Computed values

| Crystal | Symmetry | Functional | Result |
|---|---|---|---|
| Tl3CaCd2F9 | P-3m1 | r2SCAN | effective hole mass parallel to the ab plane 3.8 m0; hole effective mass along the c axis 4.0 m0 |
| Sb2 Si1 Y4 | I-42d | r2SCAN+rVV10 | density of states at the Fermi level 0.54 per eV per atom |
| Mg5 P1 Rh6 | Immm | r2SCAN | elastic constant C11 244 GPa; elastic constant C12 86.2 GPa; elastic constant C13 87.3 GPa; elastic constant C22 226 GPa; elastic constant C23 97.5 GPa; elastic constant C33 247 GPa |
| Cu1 Pb1 S3 Y1 | Pnma | r2SCAN | K_0 59 GPa |
| Rb2K2CdAs2 | R-3m | r2SCAN+rVV10 | first-neighbor distance r(Cd–As) 2.47 Å; first-neighbor distance r(Rb–As) 3.46 Å; first-neighbor distance r(K–As) 3.48 Å |
| Co1 Fe2 Pt3 | Cmmm | r2SCAN | elastic constant C11 285 GPa; elastic constant C12 205 GPa; elastic constant C13 172 GPa; elastic constant C22 283 GPa; elastic constant C23 165 GPa; elastic constant C33 321 GPa |
| Fr4HfTe4 | I-42m | r2SCAN+rVV10 shifted to the HSE06 gap | direct optical absorption onset E_onset at 1 μm⁻¹ 3.04 eV; computed onset energy in excess of the band gap E_g 0.03 eV; direct optical absorption onset E_onset at 10 μm⁻¹ 3.37 eV; α_dir(589 nm) 0.00 per μm; photovoltaic efficiency limit of a 0.5 μm film from direct optical transitions 4.0 % |
| Cs2Mg2BiSb | P4mm | r2SCAN+rVV10 shifted to the HSE06 gap | computed onset energy in excess of the band gap E_g 0.50 eV; direct optical absorption onset E_onset at 10 μm⁻¹ 2.49 eV; α_dir(589 nm) 4.5 per μm; photovoltaic efficiency limit of a 0.5 μm film from direct optical transitions 20.3 % |